Simulation summary

## Mg5SSe4 (I-4, #82)
AK13 results
me*: 0.33 mₑ